Simulation summary

Calculations on zinc-blende Si₀.₅Ge₀.₅ in F-43m (+1.5% biaxial strain in the (001) plane, other dimensions held) with GFN1-xTB (tight binding) yield a theoretical minimum direct energy gap of 1.809 eV.